r²SCAN gives tetragonal Y-Pt-Al compound YPt2Al9 (space group I41/amd) a nearest neighbours (Al–Al) of 2.59 Å, a nearest neighbours (Pt–Al) of 2.59 Å and a nearest neighbours (Y–Al) of 3.29 Å.
r²SCAN predicts that hexagonal Sc-Pd-Ga compound ScPd2Ga (space group P63/mmc) has a shear modulus of 35.9 GPa, a Young's modulus of 98.8 GPa, a Poisson ratio of 0.38, a density of 8.02 g/cm³, a hydrostatic bulk modulus of 133 GPa and a universal anisotropy index of 0.15.
r²SCAN gives tetragonal LaMnAuGe2 (lanthanum manganese gold germanide) (space group I-4m2) a colour CIELAB (L*) of 76, a colour CIELAB (a*) of -3, a colour CIELAB (b*) of -2 and a colour CIELAB (C*) of 3.
r²SCAN shifted to the HSE06 gap gives Nd2(CN2)3 (space group C2/m) a refractive index at 589 nm (along b) of 1.81, a refractive index at 589 nm (at 3° from a) of 1.86 and a refractive index at 589 nm (nearly perpendicular to the ab plane) of 2.63.
r²SCAN gives FePd8Pt2 (space group C2/m) a states at Fermi level with spin-orbit coupling of 0.99 per eV per atom.
r²SCAN+rVV10 gives orthorhombic FeBa2SbS5 (space group Pnma) a mean Bader charge (Ba) of 1.51 e, a mean Bader charge (Fe) of 1.13 e, a mean Bader charge (Sb) of 1.29 e and a mean Bader charge (S) of -1.09 e.
r²SCAN+U gives monoclinic CoO5S (space group C2/c) a net magnetic moment of 0.00 μB/atom.
r²SCAN+rVV10 gives ZrTi4Te8 (space group R-3m) a shear modulus of 33.1 GPa, a Young's modulus of 80.9 GPa, a Poisson ratio of 0.22, a density of 6.16 g/cm³, a hydrostatic bulk modulus of 48.5 GPa and a universal anisotropy index of 0.49.
r²SCAN+rVV10 predicts that C17H12ClNO (space group P-1) has an elastic constant (C44) of 3.0 GPa, an elastic constant (C55) of 5.6 GPa, an elastic constant (C66) of 6.5 GPa, an elastic constant (C14) of 0.2 GPa, an elastic constant (C15) of 1.1 GPa and an elastic constant (C16) of 6.8 GPa.
r²SCAN gives Y8NiAu2 (space group C2/m) a formation energy of -0.40 eV/atom.
r²SCAN predicts that orthorhombic AgAsF7 (space group Imma) has a mean Bader charge (Ag) of 1.36 e, a mean Bader charge (As) of 3.26 e and a mean Bader charge (F) of -0.66 e.
r²SCAN+rVV10 predicts that La6SiAs2Se3 (space group C2/m) has a states at the Fermi level per eV per atom of its element (La 5d) of 0.50, a states at the Fermi level per eV per atom of its element (La 4f) of 0.074, a states at the Fermi level per eV per atom of its element (Si 3p) of 0.13, a states at the Fermi level per eV per atom of its element (As 4s) of 0.001, a states at the Fermi level per eV per atom of its element (As 4p) of 0.063 and a states at the Fermi level per eV per atom of its element (Se 4p) of 0.052.